Calculated properties

MnAlF₇ (space group Imma) was studied in r²SCAN, where its total magnetic moment per atom equals 0.00 μ_B/atom. Within r2SCAN+rVV10, MgGe2Se5 (space group C2/m) is found to have a total magnetic moment per atom of 0.00 μ_B/atom. LuFe2CrO6 (space group R3) was studied in r²SCAN, where its total magnetic moment per atom equals 0.30 μ_B/atom. Os₂TaAl (space group Fm3̄m) was studied in r²SCAN, where its total magnetic moment per atom equals 0.00 μ_B/atom. BiHg₃Se₄Br (space group P6₃mc) was studied in r2SCAN+rVV10, where its total magnetic moment per atom equals 0.00 μ_B/atom. ordered CaTe₀.₈Se₀.₂ (space group I4/m) was studied in SCAN, where its total magnetic moment per atom equals 0.00 μ_B/atom. ordered Mg₀.₅Hg₀.₅Se (space group I4̄2d) was studied in r2SCAN+rVV10, where its total magnetic moment per atom equals 0.00 μ_B/atom. SrFe₄O₇ (space group C2/c) was studied in r2SCAN+U, where its total magnetic moment per atom equals 0.00 μ_B/atom. Ga₂NbO₅ (space group Cc) was studied in r²SCAN, where its total magnetic moment per atom equals 0.00 μ_B/atom. CaC2As2 (space group Pm) was studied in r2SCAN+rVV10, where its total magnetic moment per atom equals 0.00 μ_B/atom. Within r²SCAN, ErHfZnSi₂ (space group C2/m) (remark: 4f moments left out) is found to have a total magnetic moment per atom of 0.00 μ_B/atom. Within r2SCAN+rVV10, Tl₂Cd₃Te₄ (space group P3̄m1) is found to have a total magnetic moment per atom of 0.00 μ_B/atom. Within r²SCAN, Zr2W3B3 (space group P-3m1) is found to have a total magnetic moment per atom of 0.00 μ_B/atom. RbSrSb (space group P4/nmm) was studied in r2SCAN+rVV10, where its total magnetic moment per atom equals 0.00 μ_B/atom. Mn₂CoZn (space group Fm3̄m) was studied in r²SCAN, where its total magnetic moment per atom equals 2.15 μ_B/atom. Sn2MoO4 (space group Pbam) was studied in r2SCAN+rVV10, where its total magnetic moment per atom equals 0.00 μ_B/atom. Zr2Se5 (space group P21/m) was studied in r2SCAN+rVV10, where its total magnetic moment per atom equals 0.00 μ_B/atom. Within PBEsol, Li₂Co₂Rh₂Ga₅ (space group Cmcm) (remark: the magnetic order is undecided) is found to have a total magnetic moment per atom of 0.23 μ_B/atom. Within r2SCAN+rVV10, MgZrAs2Se6 (space group R-3m) is found to have a total magnetic moment per atom of 0.00 μ_B/atom. Within r2SCAN+rVV10, beta-TeO₂ is found to have a total magnetic moment per atom of 0.00 μ_B/atom. Within HSE06, SrLaCu2O4 (space group Pmma) is found to have a total magnetic moment per atom of 0.00 μ_B/atom. Cs₄(OCN)Cl₃ (space group I4mm) was studied in r²SCAN, where its total magnetic moment per atom equals 0.00 μ_B/atom. Within r2SCAN+U+rVV10, Mn2SnSiO6 (space group P-1) is found to have a total magnetic moment per atom of 0.00 μ_B/atom. Within r²SCAN, MoNi₂Cu (space group Pmmn) is found to have a total magnetic moment per atom of 0.00 μ_B/atom.